Calculated properties

Within TASK, an In vacancy near the interface of Al2O3 on As-terminated In0.5Ga0.5As(001) (2.3 Å into the In0.5Ga0.5As from interface 2, the lower As-terminated (001) face of In0.5Ga0.5As against Al2O3, at a site bonded to 4 As) (remark: one site in one model; the defect moves or rebonds away from this site; includes a wider rearrangement of the stack; the same calculation in HSE06 missed its lab check) is found to have a (+1/-2) charge transition level above the VBM of In<sub>0.5</sub>Ga<sub>0.5</sub>As of 0.59 eV.